Simulation summary

Formula  Space group  Theory  ΔHf [eV/atom]
Sr10N4SeS3  P1, triclinic  PET-OMAD-S (machine-learned potential)  -1.26